We ran DFT (r2SCAN) on an O atom (bonded to 1 In, 1 Ga and 1 Zn; 3.51 Å from the defect) at an O vacancy holding one H (charge +1; as H on metal; the missing O was bonded to 1 In and 2 Ga; nearest metals Ga at 1.6 Å, In at 2.5 Å, Ga at 2.8 Å, Ga at 2.8 Å and In at 3.2 Å) in amorphous In-Ga-Zn-O (In:Ga:Zn = 2:3:1) (remark: not checked against measurements; a learned potential made the glass; includes a lasting rearrangement of the glass; without the cell's charged background, about 0.2 eV higher per unit of positive charge; with the core hole its sign may differ) and found that its initial-state O 1s binding-energy shift (relative to its element's mean in the defect-free film) is 0.18 eV and its initial-state O 1s binding-energy shift (relative to the same atom without the defect) is 0.01 eV.

When La on Zr's site next to a vacancy of O in monoclinic ZrO2 (P21/c) (charge +1, on the O site with 3 Zr at 2.05 to 2.16 Å, atom: Zr with 6 O at 2.04 to 2.16 Å, 2.3 Å from the defect) is calculated with r2SCAN ΔSCF (remark: such values missed their lab check, which had only other elements), the core-level Zr 3d binding-energy shift (relative to the perfect crystal) is 0.36 eV, the initial-state part of the Zr 3d shift (relative to the perfect crystal) is 0.34 eV and the final-state (screening) part of the Zr 3d shift (relative to the perfect crystal) is 0.02 eV.

When a surface Co atom (bonded to 9 Co, and to W of the adsorbate; 0.2 Å below the adsorbate-free surface's top heavy atom) beside intact adsorbed WF6 on bare Co(0001) slab (coverage 1.19 per nm²) is calculated with r2SCAN+rVV10 (remark: partly dissociated, with a bond stretched by over 18%), the shortest bond length Co-Co is 2.28 Å, the longest bond length Co-Co is 2.53 Å and the bond length Co-W (to the adsorbate) is 2.34 Å.

We ran RPBE//r2SCAN+rVV10 on the reaction Al-O-H* + SiCl4 → Al-O-SiCl3* + HCl (next cycle's ligand exchange; following O-H* + AlMe3 → O-AlMe2* + CH4 and then O-AlMe2* + H2O → O-AlMe(OH)* + CH4 and then O-AlMe(OH)* + H2O → O-Al(OH)2* + CH4; the grafted Al is bonded to one O and one OH of the surface) on SiO2(101) (α-cristobalite, 4.9 single silanols/nm²) (1.63 nm² cell) (remark: r2SCAN+rVV10 missed its lab check on barriers; a barrierless path may exist; the starting surface has a lower form) and found that its activation barrier (largest rise from a minimum to a saddle) is 0.40 eV, its transition-state energy (relative to the separated reactants) is 0.63 eV, its reverse barrier (largest rise from a minimum to a saddle) is 0.94 eV and its overall barrier (largest rise from any state to a later one, desorption included) is 0.63 eV.

When an O atom (bonded to H and C, and to Ti of the surface; donating an H bond to F) of intact adsorbed MeOH on fluorinated rutile TiO2(110), with 5.2 terminal F and 5.2 bridging F per nm² (coverage 0.87 per nm²) is calculated with r2SCAN ΔSCF on r2SCAN+rVV10 geometries (remark: its lab check passed, but had no case like this; one of several forms of this termination; the surface is metastable, as it has a lower form), the core-level O 1s binding energy (from the vacuum level of the adsorbate-free surface, calibrated to one measured line) is 539.64 eV, the core-level O 1s binding-energy shift (relative to the substrate's own line) is 2.56 eV, the initial-state part of the O 1s shift (relative to the substrate's own line) is 0.71 eV and the final-state (screening) part of the O 1s shift (relative to the substrate's own line) is 1.85 eV.

When an O atom (bonded to 3 Ga and 1 Zn; 2.46 Å from the defect) at an O vacancy holding one H (charge -1; as H on metal; the missing O was bonded to 1 Ga and 3 Zn; nearest metals Zn at 1.7 Å, Zn at 1.9 Å, Ga at 2.2 Å, Zn at 2.6 Å and Ga at 3.2 Å) in amorphous Ga-Zn oxide (Ga:Zn = 1:1) is calculated with DFT (r2SCAN) (remark: not checked against measurements; a learned potential made the glass; metals trap two of the electrons; without the cell's charged background, about 0.2 eV higher per unit of positive charge; with the core hole its sign may differ), the initial-state O 1s binding-energy shift (relative to its element's mean in the defect-free film) is -0.05 eV and the initial-state O 1s binding-energy shift (relative to the same atom without the defect) is -0.17 eV.

We ran G0W0@ωB97X-D3(BJ)//ωB97X-D3(BJ) on gaseous GaH2(NiPr2) (name: (diisopropylamido)dihydridogallium) (remark: not checked against measurements) and found that its binding energy of occupied level 14 (counted from the highest, with levels of like energy grouped) is 18.2 eV, its binding energy of occupied level 15 (counted from the highest, with levels of like energy grouped) is 19.8 eV, its binding energy of occupied level 16 (counted from the highest, with levels of like energy grouped) is 22.3 eV, its binding energy of occupied level 17 (counted from the highest, with levels of like energy grouped) is 23.0 eV, its binding energy of occupied level 18 (counted from the highest, with levels of like energy grouped) is 25.1 eV and its binding energy of occupied level 19 (counted from the highest, with levels of like energy grouped) is 25.3 eV.

We ran LAK on r2SCAN geometries on an O atom (bonded to 1 In and 3 Zn; 3.21 Å from the defect) at an O vacancy holding one H (charge +1; as H on metal; the missing O was bonded to 4 Zn; nearest metals Zn at 1.9 Å, Zn at 2.0 Å, Zn at 2.2 Å, Zn at 2.3 Å and Zn at 2.7 Å) in amorphous In-Zn mixed oxide with a molar In-to-Zn ratio of 1:5 (remark: such values missed their lab check; a learned potential made the glass; the sign means little, as η is near 1) and found that its quadrupole coupling C_Q of ¹⁷O is 2.40 MHz.

We ran DFT (PBEsol) on the band of the antisymmetric N-H stretch of weakly hydrogen-bonded NH2 bonded to Si (5 modes per cell) at the reacting site before the step N-MoF5* + N2H4 → N-MoF4(NHNH2)* + HF (earlier: MoF6 binds at N-H and loses F as HF; one surface proton had also moved) on β-Si3N4(0001) with 6.0 NH2 and 6.0 NH per nm² (1.5 nm² cell) (remark: not checked against measurements) and found that its infrared intensity (per cell, field normal to the surface) is 34 km/mol.

When the W–Lu complex (W_{Hf}–Lu_{Hf}) in monoclinic HfO2 (charge +1, atom: Lu with 7 O at 2.13 to 2.35 Å, part of the defect) is calculated with r2SCAN ΔSCF (remark: such values missed their lab check, which had only other elements), the core-level Lu 4d binding-energy shift (relative to Lu on Hf's site at charge -1) is 0.58 eV, the initial-state part of the Lu 4d shift (relative to Lu on Hf's site at charge -1) is 0.60 eV and the final-state (screening) part of the Lu 4d shift (relative to Lu on Hf's site at charge -1) is -0.02 eV.

When the reaction Mo(C6H6)2* → Mo(cyclo[CCHCHCHCHCH])(C6H6)* + H* on Si-terminated tetragonal MoSi2(112) precovered with 6.1 Cl per nm² (1.65 nm² cell) is calculated with harmonic transition-state theory on optB88-vdW//rev-vdW-DF2 (remark: the same calculation in rev-vdW-DF2 missed its lab check on clean surfaces' barriers; the surface itself rearranges; the layer rearranges into a higher form than its reference, and a lower one may exist; the search may have missed a lower arrangement of the layer; may include a further rebuilding of the surface; any barrier to entering the layer is left out; only an estimate, as no saddle converged; may be too fast, as any rise to the separated fragments isn't counted), the log10 of the reaction probability per collision from the gas (300 °C, if the layer doesn't block it) is -3.5.

When adsorbed NH3 on Rh(211) (cyclopentadienyl precoverage 1.7 nm⁻²) (1.78 nm² cell) is calculated with r2SCAN+rVV10//rev-vdW-DF2 (remark: the same calculation in rev-vdW-DF2 missed its lab check on clean surfaces; the search may have missed a lower arrangement of the layer; the slab's lower magnetic state isn't used), the adsorption energy (negative if bound) is -1.12 eV.

When Bi replacing In in cubic InP (F-43m) (net spin 1 μB at charge +1 and 0 μB at charge 0) is calculated with DD-r2SCAN, the transition level above valence band (+1/0) is 0.77 eV and the transition level below conduction band (+1/0) is 0.71 eV.

When thermal ALD of ScSi on Sc/Si-terminated ScSi(010) (axes c < a < b) from Sc(Me-amd)3, then Si3H8 (doses: 10 Pa for 2 s then 100 Pa for 10 s, with 5 s purges, Me-amd: N,N'-dimethylacetamidinate) is calculated with a mean-field microkinetic model on optB88-vdW//rev-vdW-DF2 (worse than guessing on published processes) (remark: this model missed its lab check; the model has no silicide that is richer in Si; the model has no sink for the precursor's carbon, so any that stays limits growth; no growth of ScSi, with solid C favoured; that may be false, as this functional puts deposition too far uphill), the net Sc growth per cycle (200 °C) is 0.00 atoms/nm² and the net Sc growth per cycle (300 °C) is 0.00 atoms/nm².

When Nb replacing Al in Al8SbAs7 (F-43m) (an ordered alloy, on the 16e site with 4 As neighbours at a mean 2.48 Å) is calculated with r2SCAN with HSE06 band edges (remark: such peaks were too low in GaN), the emission peak if radiative (electron capture at charge +1) is 1.04 eV.

When Pd replacing Si in RuSi (Pm-3m) is calculated with RPBE on r2SCAN geometries (remark: not checked against measurements; may not be converged with the cell's size), the solution energy (against bulk Pd and bulk Si) is 1.69 eV.

When an O atom (of a hydroxyl; neighbours Zn at 1.96 Å (which has 5 O), Ga at 2.10 Å (5 O), Zn at 2.40 Å (5 O); H at 0.973 Å; 0.97 Å from the defect) at interstitial H (charge +1; as a hydroxyl; nearest metals Zn at 2.4 Å, Ga at 2.7 Å, Zn at 2.8 Å, Ga at 2.8 Å and Zn at 2.9 Å) in low-density amorphous InGaZnO4 (5.53 g/cm³) is calculated with HSE06 on r2SCAN geometries (remark: such values missed their lab check; a learned potential made the glass), the quadrupole coupling C_Q of ¹⁷O is -6.72 MHz and the field-gradient asymmetry η is 0.79.

When Tc replacing Al in wurtzite AlN (charge -1, spin 5/2, about C3v symmetry, nucleus: N with 3 Al at 1.84 to 1.85 Å and 1 Tc at 2.14 Å, 2.14 Å from the atom with the most spin) is calculated with PBEsol on HSE06 geometries, the isotropic ¹⁴N hyperfine coupling a is 0.96 MHz, the axial ¹⁴N hyperfine coupling b (A∥ = a + 2b) is 0.00 MHz, the quadrupole coupling eQVzz/h of ¹⁴N is 0.49 MHz and the net spin on the atom (in its Voronoi cell) is 0.196 electrons.

We ran r2SCAN ΔSCF on an O atom (neighbours Ga at 1.87 Å (which has 4 O), Zn at 1.96 Å (4 O), Zn at 2.02 Å (3 O), Zn at 2.26 Å (4 O); 2.62 Å from the defect) at an O vacancy (charge 0; the missing O was bonded to 1 Ga and 2 Zn; nearest metals Ga at 1.5 Å, Zn at 1.5 Å, Zn at 1.8 Å, Ga at 3.1 Å and Zn at 3.2 Å) in amorphous Ga-Zn mixed oxide with a molar Ga-to-Zn ratio of 1:5 (remark: not checked against measurements; a learned potential made the glass) and found that its core-level O 1s binding-energy shift (relative to its element's mean in the defect-free film) is 0.12 eV.

When the P–Ca complex (P_{N}–Ca_{Ga}) in α-GaN (net spin 1 μB at charge 0 and 0 μB at charge -1) is calculated with DD-r2SCAN + one-dimensional multiphonon theory with HSE06 coupling (remark: the pair isn't bound at some charges; from an extrapolated curve; other routes probably dominate; such values missed their lab check badly, and real capture can be far faster), the direct multiphonon capture cross-section at 300 K (hole capture at charge -1) is 7e-19 cm².

When Cu(C2H5)(ads) → Cu(C2H4)(ads) + H(ads) on Al/Cu-terminated θ-CuAl2(101) is calculated with rev-vdW-DF2 (remark: this method missed its lab check), the activation barrier from the adsorbed reactant is 1.08 eV.

When a Ga atom (bonded to 4 O; 3.47 Å from the defect) at interstitial H (charge -1; as H on metal; nearest metals Zn at 1.7 Å, In at 1.9 Å, Zn at 2.9 Å, Zn at 3.4 Å and Ga at 3.5 Å) in amorphous In-Ga-Zn oxide (In:Ga:Zn = 2:1:3) is calculated with HSE06 on r2SCAN geometries (remark: such values missed their lab check; a learned potential made the glass; usually not the lowest form at this charge; includes a lasting rearrangement of the glass), the quadrupole coupling C_Q of ⁷¹Ga is -9.0 MHz.

We ran r2SCAN ΔSCF on r2SCAN+rVV10 geometries on a surface Y atom (bonded to 5 O, and to Cl of the adsorbate; 1.5 Å below the adsorbate-free surface's top heavy atom) beside reacted SiMe3Cl (split into C3H9Si (on O) and Cl (on Y)) on fluorinated bixbyite Y2O3(111) surface (3.1 bridging F/nm²) (coverage 0.52 per nm²) (remark: its lab check passed, but had no case like this; its calibration, in a metal, may not carry over; other products may be lower; less sure for a transition metal in a compound) and found that its core-level Y 3d5/2 binding energy (from the vacuum level of the adsorbate-free surface, calibrated to one measured line) is 161.11 eV.

We ran PW6B95-D3(BJ)//ωB97X-D3(BJ) on the product complex of the gas-phase ligand exchange MoCp2Cl2 + Al(CH3)3 → Mo(CH3)Cp2Cl + Al(CH3)2Cl (singlet) (remark: not checked against measurements; spin-contaminated) and found that its enthalpy at 298 K relative to the separated reactants is -165.2 kJ/mol.